{"compound": "In₈WSSe₆", "space_group": "P3m1", "method": "rVV10", "electronic DOS in a window of about ±0.4 eV centered on the Fermi energy [states/eV per atom]": 0.323}
{"compound": "Pb₂SeTe", "space_group": "R3̄m", "method": "r2SCAN", "atomic volume [Å^3/atom]": 32}
{"compound": "PbSrTiZrO₆", "space_group": "F4̄3m", "method": "r2SCAN", "remark": "doubtful", "average electron effective mass [m0]": 0.70}
{"compound": "rock-salt ZnO", "space_group": "Fm-3m", "method": "PBE+D3(BJ)", "average electron effective mass [m0]": 0.18, "lab value": "ZnO (phase not stated): electron mass 0.275 m_e (6 K, cyclotron resonance)"}